Ag3CsTe2 (C2/m)
functional: MACE-MPA-0 (machine-learned potential)
remark: doubtful: it relaxed to a cell whose proportions differ from the given one's by over 8%
volume per atom: 40 Å³/atom

Al7AgPt5Ru2 (Cm), V_Pt[0] (site 5 of 5), 45 atoms per supercell
functional: DFT (r2SCAN)
N(E) within ~0.4 eV of EF: 0.448 states/eV per atom

Ni2PdSc3 (P4/mmm), (1 1 0) face, 4.5 Å thick
functional: DFT (r2SCAN)
surface energy per unit area: 1.3 J/m2

LaPt4Zn2Al (R-3m), (10-10) surface, 6.2 Å film
functional: DFT (r2SCAN)
E_vac − EF: 4.0 eV

GaCuTe2 (P3m1)
functional: DFT (r2SCAN)
volume per atom: 28 Å³/atom

InPd3Hf2 (P-3m1)
functional: DFT-PBEsol
formation energy from the elements: -0.7 eV atom⁻¹

PdRh5 (P4/mmm), (1 1 0) face, 5.7 Å thick
functional: vdW-DF
remark: doubtful: it includes the strain energy of another functional's geometry
surface energy per unit area: 2.0 J/m2

GeTe2 (I-42d), (110) surface, 20.5 Å film
functional: DFT (r2SCAN)
remark: doubtful: it includes the strain energy of another functional's geometry
surface energy per unit area: 0.4 J/m2

Mo6Nb5Ti (Immm), V_Mo[0] (next to 7 Nb and 1 Ti), 24 atoms per supercell
functional: TASK
N(E) within ~0.4 eV of EF: 0.869 states/eV per atom

V2Cu6S4Te3Se (Cm)
functional: DFT-PBEsol
volume per atom: 21 Å³/atom

Ni5Al3 (Pbam), (100) surface, 9.9 Å film
functional: DFT (r2SCAN)
N(E) within ~0.2 eV of EF: 0.539 states/eV per atom

Bi3Te2Se (P-3m1), V_Te[0] (site 2 of 2), 36-atom supercell, referenced to the pure elements
functional: BEEF-vdW
remark: doubtful: it includes the strain energy of another functional's geometry
E_f: 1.4 eV

Fe2LaSi, film, in (11-20) orientation,, thickness: approx. 8 Å, indexing: ordered cell, substitution: Os for outermost Fe
functional: hybrid DFT (HSE06)
N(E) within ~0.2 eV of EF: 0.418 states/eV per atom
degree of spin polarisation around EF: -8.38 %
maximum local spin moment: 2.693 Bohr magnetons

Ga3Ni2Mn (P4/mmm), (1 1 0) face, 3.9 Å thick
functional: DFT-PBEsol
surface energy per unit area: 1.5 J/m2

Ru2CaSrGe2 (P4mm), Ca_Sr[0], 24-atom supercell, referenced to the pure elements
functional: optB88-vdW
remark: doubtful: it includes the strain energy of another functional's geometry
E_f: -0.1 eV

Zn2K2Rb2SiGe (Amm2)
functional: hybrid DFT (HSE06)
hole eff. mass (directional harmonic avg.): 1.036 m_0
ΔH_mix relative to RbKZnGe (Amm2) and RbKZnSi (Amm2): -0.033 meV atom⁻¹